HSE06@PBE gives α-quartz SiO2 (P3221) (-2.4% biaxial strain in the (0001) plane) a calculated bandgap energy of 7.65 eV. When unstrained SiO2 (hexagonal, P3121) is measured, the band gap is 8.9 eV (direct). LDA gives chalcopyrite CdGeAs2 (I-42d) (-0.75% biaxial strain in the (001) plane) an E_strain of 0.752 meV atom⁻¹ and a mean in-plane normal stress in the tension-positive convention of -0.666 GPa. PBEsol predicts that HfTi3NbN5 (I4mm) has a formation energy of -1.80 eV atom⁻¹. MACE-MPA-0 (machine-learned potential) gives Mo6Cu7 (R-3m) (+3% isotropic strain within the (0001) plane) an E_strain of 27.97 meV atom⁻¹ and a mean in-plane normal stress in the tension-positive convention of 10.30 GPa. SevenNet-l3i5 (machine-learned potential) gives Mn2Pd3Ag3 (I4mm) an atomic volume of 16.2 Å³ per atom. mBJ gives InGa3N4 (P3m1) a direction-averaged hole mass mh (harmonic mean) of 0.697 m0. LDA gives NbWO4 (I-4m2) an atomic volume of 10.7 Å³ per atom. optB88-vdW predicts that KLiTaNbO6 (C2) (same cell size and shape as LiAgTaNbO6) has a direction-averaged hole mass mh (harmonic mean) of 1.701 m0. PET-OMat-S (machine-learned potential) gives wurtzite cadmium selenide (-1% [0001] uniaxial strain) (remark: without LO-TO splitting) a highest-frequency Γ mode without LO–TO splitting of 177 1/cm. revTPSS gives Heusler LuCu2In (Fm-3m) (remark: doubtful: it includes the strain energy of another functional's geometry) a formation energy of -0.34 eV atom⁻¹. PBEsol predicts that Ga2ScBN4 (Pm) has a crystallographic density Dx of 4.919 g/cm3, a nearest-neighbor distance averaged over all atoms of 1.771 angstrom, a lattice parameter along the a axis of 5.028 angstrom, a b of 3.132 angstrom, a length of lattice vector c of 5.385 angstrom and a conventional unit cell angle β of 90.36 deg. EAM (force field) gives AgCu11Al4 (P-4m2) (remark: doubtful: it relaxed to a cell whose proportions differ from the given one's by over 8%; without LO-TO splitting) a highest-frequency Γ mode without LO–TO splitting of 291 1/cm. PBEsol gives Pt3Au (Pm-3m) a crystallographic density Dx of 21.02 g/cm3, a nearest-neighbor distance averaged over all atoms of 2.795 angstrom, a lattice parameter along the a axis of 3.953 angstrom and a mean Pt-site bond distance (CN = 12) of 2.795 angstrom. PBE gives K2RuCl3Br3 (R3m) an atomic volume of 29.9 Å³ per atom. PBE0@PBE predicts that hexagonal rubidium antimonide (P63/mmc) (-3% [1-100] uniaxial strain) has a calculated lowest direct band-gap energy E_dir of 1.446 eV. In experiments on unstrained Rb3Sb (β, Fm-3m), the band gap is 1.0 eV. r2SCAN gives GaAl7P8 (Pm) (+1% [010] uniaxial strain) (remark: without LO-TO splitting) a highest-frequency Γ mode without LO–TO splitting of 436 1/cm. r2SCAN gives NaLiBa2Pd2H6 (P-3m1) a formation energy of -0.51 eV atom⁻¹. PET-OMat-S (machine-learned potential) predicts that Ag3Cu3Sn2 (Pm) (-1% [001] uniaxial strain) has an atomic volume of 17.0 Å³ per atom. PBE+U predicts that V2TlO4 (Pnma) has a formation energy of -2.07 eV atom⁻¹. PBE+D3 predicts that a two-dimensional (2D) nanosheet of BiInSb2Te6 (under an in-plane biaxial strain of -1.2%) (remark: doubtful) has a VBM depth below vacuum of 4.80 eV. CHGNet 0.3.0 (machine-learned potential) predicts that CsK3Cl4 (Pm-3m) (-1.6% isotropic strain within the (001) plane) has a lowest zone-centre optic mode frequency (negative when imaginary) of 24.88 1/cm. r2SCAN gives Mo3C2Si (P63/mmc) a near-Fermi-level density of states (DOS, window half-width ≈ 0.4 eV) of 0.645 states/eV per atom. r2SCAN gives SiGe (C2/m) a shortest interatomic distance involving Si of 2.367 angstrom. PET-OMAD-S (machine-learned potential) predicts that rutile WO2 (P42/mnm) (-1.2% biaxial strain in the (001) plane) has an E_strain of 5.663 meV atom⁻¹ and a mean in-plane normal stress in the tension-positive convention of -6.809 GPa.